Compound & Symmetry & Case & Functional & Remark & Result \\
\hline
ZnAl4GeN6 & Cm & neutral Zn-on-Al antisite (site 2 of 2), 36-atom cell & HISS & - & theoretical max. energy gap near EF 3.521 eV; theoretical highest occupied to lowest unoccupied eigenvalue gap 0.454 eV; net spin magnetisation per cell 1 μB; largest local magnetic moment (spin contribution) 0.380 μB \\
Mo4CrW3Mn4Al4 & P-43m & - & r2SCAN & not the ground state; doubtful & electronic density of states near the Fermi level (within about 0.4 eV) 0.601 states/eV per atom; electron spin polarization in an energy window around EF 20.42 %; Hill-averaged shear modulus GH 71.69 GPa; polycrystalline Young's modulus (Hill) 187.4 GPa; highest zone-center phonon frequency of the computed cell 333.5 cm^-1; largest local magnetic moment (spin contribution) 3.635 μB \\
ordered In0.2Al0.8As0.6Sb0.4 & No. 8 & (010) surface, 8.4 Å thick layer & PBEsol & - & surface energy σ 0.63 J/m² \\
wolframite-type nickel molybdate & - & (001) surface, 7.3 Å thick layer & PBEsol+DMFT & not the ground state & largest local d moment surviving at long times in the paramagnet 1.824 μB; largest instantaneous d-shell moment m_inst 1.880 μB \\
CSi7 & No. 115 & boron atom occupying a silicon lattice site (BSi) (site 2 of 4), 1 in every 28 substituted & PBEsol & - & ΔE_sub 1.40 eV \\
PbCl2-type europium(II) chloride & - & (010) surface, 4.4 Å thick layer & PBEsol & - & conduction band minimum below the vacuum level 2.53 eV \\
UNi4Sn & F-43m & - & r2SCAN & - & electronic density of states near the Fermi level (within about 0.4 eV) 0.980 states/eV per atom; electron spin polarization in an energy window around EF 66.58 %; largest local magnetic moment (spin contribution) 1.710 μB \\
NbN (niobium nitride) & No. 189 & molybdenum atom occupying a niobium lattice site (MoNb) (3-fold site), 1 in every 18 substituted & r²SCAN+SOC & doubtful: it includes the strain energy of another functional's geometry & ΔE_sub 1.67 eV \\
CdHg2Se2Te & No. 36 & - & Stillinger-Weber (force field) & - & bulk modulus 49 GPa \\
SrPd3Au2 & No. 191 & neutral gold on the palladium site (AuPd), pure-element reservoirs, 36-atom supercell & r²SCAN+SOC & doubtful: it includes the strain energy of another functional's geometry & defect formation enthalpy ΔHf -0.27 eV \\
Sc6MnAs2 & - & thin film exposing the (10-10) face, ≈12-Å-thick layer with the outermost Sc substituted by Ti, indices in the ordered crystal's lattice basis & r2SCAN & - & net magnetization 0.06 μB/atom \\
Ni4AgAl5 & No. 123 & neutral silver vacancy defect (VAg), pure-element reservoirs, 40-atom supercell & MS0 & doubtful: it includes the strain energy of another functional's geometry & defect formation enthalpy ΔHf 0.81 eV \\
CaIr2Si & No. 141 & neutral calcium vacancy defect (VCa), pure-element reservoirs, 32-atom supercell & r²SCAN+SOC & doubtful: it includes the strain energy of another functional's geometry & defect formation enthalpy ΔHf 4.26 eV \\
CaF2-type platinum dialuminide & - & palladium atom occupying an aluminum lattice site (PdAl), 1 in every 16 substituted & r²SCAN+rVV10 & - & electronic density of states near the Fermi level (within about 0.4 eV) 0.381 states/eV per atom \\
UBi2O6 & No. 164 & (11-20) surface, 3.9 Å thick layer & PBEsol+U & - & ionization potential 6.21 eV \\
ZrPdSb & No. 62 & (001) surface, 15.8 Å thick layer & HSE06 & - & WF 3.70 eV \\
Nb2MoCN2 & P3m1 & Sb substituting for Nb (next to 3 C and 3 N), 1 in 8 & AM05 & doubtful: it includes the strain energy of another functional's geometry & ΔE_sub 4.74 eV \\
W3Cr & No. 225 & (110) surface, 6.5 Å thick layer & LDA & doubtful & electronic density of states near the Fermi level (within about 0.2 eV) 0.995 states/eV per atom \\
Sc3RhCu2Al3 & No. 189 & - & PBEsol & - & formation energy -0.59 eV/atom \\
ordered Ba0.5Sr0.25Ca0.25S & No. 10 & selenium atom occupying a sulfur lattice site (SeS) (next to 3 Ba, 2 Ca and 1 Sr), with 25% selenium & r2SCAN & - & theoretical max. energy gap near EF 2.489 eV; theoretical highest occupied to lowest unoccupied eigenvalue gap 2.489 eV \\
ZrTaNb4N6 & No. 156 & antimony atom occupying a niobium lattice site (SbNb) (site 4 of 4), 1 in every 16 substituted & r2SCAN & - & unit cell dimension a 3.010 angstrom; c-axis length 16.82 angstrom; average distance from the dopant site to its 6 nearest neighbors 2.361 angstrom; per-atom volume change ΔV/V0 1.379 % \\
ordered Cu2SnTe2.5S0.5 & No. 1 & - & LDA & doubtful: it includes the strain energy of another functional's geometry & formation energy -0.03 eV/atom \\
ordered Sn0.5Ge0.4Si0.1 & No. 8 & neutral silicon on the tin site (SiSn) (site 4 of 5), pure-element reservoirs, 30-atom supercell & PBEsol & - & defect formation enthalpy ΔHf 0.29 eV \\
ordered Ca2Mg0.5Cd0.5PAs & No. 8 & - & HSE06 & - & directional harmonic mean hole mass ⟨1/mh*⟩⁻¹ 0.371 m0 \\